First-principles data

At the PET-OMat-S (machine-learned potential) level, Sb substituting for Si (next to 4 Sn) in Si2SnGe (space group Pmm2) (1 in 12) shows an energy of substitution of 0.32 eV.
At the optB88-vdW level, a P atom occupying a Se lattice site in hexagonal tantalum diselenide (TaSe2) (space group No. 194) (1/16 substitution) (remark: doubtful: it includes the strain energy of another functional's geometry) shows an energy of substitution of 1.29 eV.
According to PBE, a Ga atom occupying a Sn lattice site in tetragonal tin silicide (SnSi3) (space group No. 115) (1/8 substitution) (remark: doubtful) has an energy of substitution of -0.11 eV.
According to PBEsol, a Ga atom occupying a Ge lattice site in rhombohedral GST124 (GeSb2Te4) (space group No. 166) (1/4 substitution) has an energy of substitution of -0.26 eV.
At the MACE-MPA-0 (machine-learned potential) level, K substituting for Ba (site 3 of 3) in Ba4Nb2O9 (space group P63/m) (1 in 8) shows an energy of substitution of 2.61 eV.
According to PBE, a P atom occupying a Sb lattice site in zinc-blende indium antimonide (1/16 substitution) (remark: doubtful) has an energy of substitution of 0.01 eV.
According to r²SCAN, an In atom occupying a Ni lattice site in tetragonal strontium nickel molybdate (1/4 substitution) (remark: doubtful: it includes the strain energy of another functional's geometry) has an energy of substitution of 0.10 eV.
According to PBE, Mg substituting for Al in Ga2AlN2As (space group P3m1) (1 in 4) (remark: doubtful: it includes the strain energy of another functional's geometry) has an energy of substitution of -0.52 eV.